Task: estimate the r2SCAN result for Ni_i migration in dititanium nitride (Ti2N) (P42/mnm, no. 136).
Answer: magnetic moment of Ni at the transition state 0.0 μ_B, relaxation volume ΔV_rel at the transition state 9.8 Å3, d_min(Ni-Ti) at the TS 2.13 Å and d_min(Ni-N) at the TS 2.43 Å

Task: estimate the r2SCAN result for Ni on Al's site at the antiphase boundary on (110) in IrAl (Pm-3m) (with a shift of 1/2[1-11], after sliding sideways from the ideal structure).
Answer: local magnetic moment on Ni in the site adjacent to the fault plane 0.92 μ_B and magnetic moment of Ni far from the fault 0.83 μ_B

Q: What does r2SCAN give for a Ni dopant on a Si site (Ni_Si) in pentatitanium trisilicide (Ti5Si3) (P63/mcm, no. 193) (remark: a lower electronic state may exist)?
A: The Ni magnetic moment is 0.0 μ_B, the defect relaxation volume is -1.8 Å3, the d_min(Ni-Ti) is 2.56 Å and the d_min(Ni-Si) is 2.97 Å.

Q: What does r2SCAN give for vacancy-assisted Ni migration in tungsten disilicide (WSi2) (I4/mmm, no. 139) (on W's site, paired with a vacancy of W)?
A: The magnetic moment of Ni at the transition state is 0.0 μ_B, the relaxation volume ΔV_rel at the transition state is 6.5 Å3, the d_min(Ni-Si) at the TS is 2.29 Å and the d_min(Ni-W) at the TS is 2.86 Å.